{"formula": "triclinic Au1 Br3 I2 K2", "sg": "P1", "xc": "vdW-DF-cx", "remark": "doubtful", "me* [m0]": 0.23}
{"formula": "rhombohedral Cs1 Rh1 Se2", "sg": "R3m", "xc": "hybrid DFT (HSE06)", "me* [m0]": 0.37}